Calculations on the dipolar dissociation (DD) channel e⁻ + SnFI2 → I⁻ + [SnFI]⁺ + e⁻ (gas phase) with B2GP-PLYP-D3(BJ)//ωB97X-D3(BJ) (remark: not checked against measurements) yield a reaction threshold energy from thermochemistry at 0 K of 7.07 eV.

Calculations on a regular As-As bond near the Al2O3/As-terminated In0.5Ga0.5As(001) interface (1.2 Å into the In0.5Ga0.5As from interface 1, the upper As-terminated (001) face of In0.5Ga0.5As against Al2O3, total charge 0, reaction: among the atoms of As-As + H2, a step that breaks As-As and H-H and forms As-H and As-H) with r2SCAN+rVV10 (remark: one path at one site in one model; not checked against measurements) yield an initial-state energy relative to the isolated neutral site and gas-phase H2 of 0.10 eV and an energy of the final state with respect to the neutral site plus free H2 of 0.44 eV.

Calculations on Si2Cl6 adsorbed on amorphous Si3N4 with 4.3 NH2 and 4.3 NH per 100 Å² of surface (in-plane cell area 1.16 nm²) with r2SCAN+rVV10 (remark: includes a surface proton's move; one patch of a glass that a learned potential made; the slab has a lower form) yield a shortest silicon–nitrogen distance, from the molecule to the surface of 1.72 Å, a shortest chlorine–hydrogen distance, from the molecule to the surface of 2.25 Å, a maximum fractional increase in the molecule's Si-Cl bond length upon adsorption of 13 % and a net Bader charge of the adsorbed molecule of -0.10 e.

Calculations on an isolated pair of neutral H and N atoms (lowest electronic state found, relative to the separate atoms) with scalar-relativistic CCSD(T) (remark: not checked against measurements) yield an interatomic potential at 0.05 Å of 1540.3 eV, an interatomic potential at 0.07 Å of 1000.5 eV, an interatomic potential at 0.1 Å of 616.7 eV, an interatomic potential at 0.125 Å of 448.1 eV, an interatomic potential at 0.15 Å of 340.8 eV and an interatomic potential at 0.2 Å of 213.1 eV.

With r2SCAN, we obtain for Sn on In's site with added H near the interface of amorphous HfO2 on amorphous In3GaZn2O8 (3.1 Å into the amorphous In3GaZn2O8 from interface 1) (remark: one site in one model; not checked against measurements) a ΔE of the passivation reaction with H2 molecules as reference, EF = midgap of a-In3GaZn2O8 (ΔE < 0 exothermic) of -1.01 eV.

With LC-ωPBE-D3(BJ)/SMD//B3LYP-D4, we obtain for the rupture of the Si–N linkage of Si(NH2)2(OH)-NHSiH3, a molecular model of silicon nitride, by HF together with HCl in aqueous medium (1 M pre-complexed etchant, +3 explicit H2O, associative route, alternative to the lowest route found) (remark: this method missed its lab check; the vibrations don't confirm a saddle; ωB97M-V's Si-N barriers are far below those from measured etch rates) a Gibbs energy of activation at 25 °C taken as the largest increase from the reactants or any preceding minimum of 42.3 kJ mol⁻¹.

With r2SCAN+rVV10, we obtain for wurtzite GaN with Gd on 33.3% of the cation sites ((0001) film at -3% biaxial strain, one quasi-random Ga32Gd16N48 cell) an average Bader charge per Ga atom of 1.62 e, an average Bader charge per Gd atom of 1.86 e and an average Bader charge per N atom of -1.70 e.

With r2SCAN with semicore states, we obtain for an O atom (bonded to 3 In and 2 Zn at 1.98 to 2.57 Å) in amorphous indium zinc oxide with an atomic In:Zn ratio of 1:1 (quenched sample no. 3, free of defects) (remark: such values missed their lab check; a learned potential made the glass) a ¹⁷O NMR quadrupolar coupling parameter C_Q of -3.10 MHz.

With rev-vdW-DF2, we obtain for the band of the wag of CH2 bonded to two C (one mode per cell) at the reacting site after the step Si-H* + Si(nPr)(OMe)3 → Si-Si(nPr)(OMe)2* + MeOH on Si(100)-(2×1), with one H on each dimer atom (1.2 nm² cell) (remark: the product may have lower forms) a harmonic vibrational frequency of 1316 cm^-1.

With transition-state theory on rev-vdW-DF2//r2SCAN+rVV10, we obtain for bis(ethylcyclopentadienyl)ruthenium adsorbed on a full inhibitor layer of ethanol (bound by EtOH → C2H5O* + ½ H2; 5.9 per nm²) on clean Mo(110) (A = 1.54 nm², P = 10 Pa) (remark: not checked against measurements; with estimated vibrations) a log10 θeq of the intact molecule at 250 °C, neglecting reactions of -9.5.

With ωB97X-D3(BJ), we obtain for gaseous Al(SiH3)3 (name: tris(silyl)aluminium) a center–ligand internuclear distance R(Al–Si) of 2.441 Å, a minimum bond angle θ(Si–Al–Si) of 119 deg and a maximum Si-Al-Si angle of 122 deg.

Calculations on O_i in a-In-Ga-Zn-O (In:Ga:Zn = 5:1:3) (at a site where it rests at charge 0 as a peroxide ion, with O bonded to Ga at 2.03 Å, Zn at 2.14 Å, In at 2.37 Å, and O bonded to Zn at 2.13 Å, Zn at 2.21 Å, In at 2.31 Å) with DD-PBE0 (remark: a learned potential made the glass; not checked against measurements, and a related check on crystals missed; a single hole may be bound too weakly; one site in one model) yield a (0/-) thermodynamic transition level below the conduction band edge of 0.66 eV, a (-/2-) thermodynamic transition level below the conduction band edge of 1.25 eV, a (0/-) thermodynamic transition level above the valence band edge of 2.22 eV and a (-/2-) thermodynamic transition level above the valence band edge of 1.63 eV.

Calculations on gaseous BH3(PH3) (name: trihydrido(phosphine)boron) with ωB97M-V//ωB97X-D3(BJ) (remark: the ion is at best metastable) yield a P 3p component of the MO hosting the attached electron after dissociation of the anion of 68 %, a B 2p component of the MO hosting the attached electron after dissociation of the anion of 16 %, a H 1s component of the MO hosting the attached electron after dissociation of the anion of 12 % and a r.m.s. radius of the captured electron's orbital in the anion after dissociation of 2.1 Å.

Calculations on the reaction N-H* + RuO4 → N-RuO3(OH)* on AlN(0001) surface terminated by NH2 on three quarters of the top Al and by NH3 on the remaining quarter (A = 1.00 nm², P = 10 Pa) with transition-state theory on optB88-vdW//r2SCAN+rVV10 (remark: r2SCAN+rVV10 missed its lab check on sticking probabilities; the polar slab has an unscreened field; the product can fall back, so it assumes a further step that takes 1 s) yield a log10 of net reaction events per site per second at 150 °C, disregarding competing reactions of -24.6, a log10 of net reaction events per site per second at 250 °C, disregarding competing reactions of -22.4, a log10 of net reaction events per site per second at 350 °C, disregarding competing reactions of -20.9 and a log10 of net reaction events per site per second at 450 °C, disregarding competing reactions of -19.8.

Calculations on vacancy-compensated Al-doped Pca2₁ Hf0.5Zr0.5O2, Al on 6.25% of cation sites and vacancies on 1.56% of O sites ((001) thin film under -1% biaxial strain, one quasirandom Hf15Zr15Al2O63 supercell) with r2SCAN+rVV10 yield a mean Born dynamical charge of Al of 3.37 e, a mean Born dynamical charge of Hf of 5.20 e, a mean Born dynamical charge of Zr of 5.29 e and a mean Born dynamical charge of O of -2.60 e.

Calculations on the dissociation of GaHF into GaF and H in the gas phase with ωB97M-V//ωB97X-D3(BJ) (remark: not checked against measurements) yield a BDE(0 K) of 0.78 eV.

Calculations on substitutional Ge on the Hf site (GeHf) in ordered Hf0.5Zr0.5O2 (Pc) (polar orthorhombic phase, Hf and Zr in alternate (001) planes, charge -1, spin 1/2, about C1 symmetry, nucleus: Ge with 3 O at 1.85 to 1.93 Å, part of the defect and with the most spin) with r2SCAN on HSE06 geometries (remark: this charge is never the stable one; the sign means little, as η is near 1) yield a ⁷³Ge quadrupolar coupling constant of -28.2 MHz.

Calculations on the As self-interstitial (As_i) in zinc-blende GaAs (q = 0, S = 1/2, approximate Cs symmetry) with PBEsol on HSE06 geometries yield a summed spin population Σρ(As) of 0.79 electrons and a summed spin population Σρ(Ga) of 0.21 electrons.

With detailed balance with unit sticking on optB88-vdW//rev-vdW-DF2, we obtain for CH4/RhSi(011) (MnP-type, Si-terminated, axes b < a < c) (remark: the same calculation in rev-vdW-DF2 missed its lab check on binding energies) a base-10 logarithm of the desorption rate constant in s⁻¹ at 200 °C of 10.8, a base-10 logarithm of the desorption rate constant in s⁻¹ at 300 °C of 11.0 and a base-10 logarithm of the desorption rate constant in s⁻¹ at 400 °C of 11.1.

Calculations on bis(cyclopentadienyl)dimethylhafnium adsorbed on a full inhibitor layer of butylphosphonic acid (bound by BuPO3H2 + OH* → PC4H10O3* + H2O; 3.4 per nm²) on non-crystalline SiO2 with 4.1 surface OH groups per square nanometer (in-plane cell area 1.45 nm²) with optB88-vdW//r2SCAN+rVV10 (remark: not checked against measurements; one patch of a glass that a learned potential made; the slab has a lower form) yield a ΔE_ads for the molecularly adsorbed state (negative = stable) of -1.10 eV.

With PBE0-D3(BJ)//ωB97X-D3(BJ), we obtain for the gas-phase dissociative electron attachment e⁻ + SnF2Br2 → SnF2Br + Br⁻ (remark: not checked against measurements) a reaction threshold energy from thermochemistry at 0 K of -0.28 eV.

With r2SCAN-D4//ωB97X-D3(BJ), we obtain for gaseous SBr (name: sulfur monobromide) (remark: not checked against measurements) a VIE of 9.30 eV, a vertical electron affinity EA_v of 2.24 eV, an adiabatic electron affinity EA_ad of 2.37 eV and a vertical photodetachment energy of the anion of 2.45 eV.

Calculations on Si dangling-bond defect backed by Ge, O and Si, one each, near the interface of HfO2/SiO2 on Si0.5Ge0.5(001) strained to Si (d = 0.4 Å from interface 4 into Si0.5Ge0.5, lower Si0.5Ge0.5(001)/SiO2 interface) with TASK (remark: one site in one model; one charge is only metastable; the same calculation in HSE06 failed its lab check on Si and SiC) yield a +1/0 CTL relative to the Si0.5Ge0.5 VBM of -0.56 eV.

With scalar-relativistic LDA, we obtain for a neutral Kr atom interacting with a neutral Sb atom in vacuum (lowest electronic state found, classical scattering, repulsive part of the potential, vs. center-of-mass energy) (remark: not checked against measurements) a σMT(E = 100 eV) of 5.30 Å², a σMT(E = 300 eV) of 3.25 Å², a σMT(E = 1000 eV) of 1.80 Å² and a σMT(E = 3000 eV) of 0.940 Å².